Computed values

- bare Mo(110), surface Mo atom (bonded to H and 10 Mo; level with the adsorbate-free surface's top heavy atom) beside reacted Ta(NMe2)5 (split into C8H24N4Ta (on Mo) and C2H6N (on Mo)), coverage 0.89 per nm²: r2SCAN ΔSCF on r2SCAN+rVV10 geometries (remark: its lab check passed, but had no case like this; other products may be lower) Fermi-referenced Mo 3d5/2 XPS binding energy calibrated to a single measured peak 227.60 eV, Mo 3d5/2 binding energy shift relative to the substrate peak -0.29 eV, initial-state contribution to the Mo 3d5/2 core-level shift relative to the substrate peak -0.18 eV, Mo 3d5/2 XPS shift due to final-state effects, measured from the substrate's own peak -0.11 eV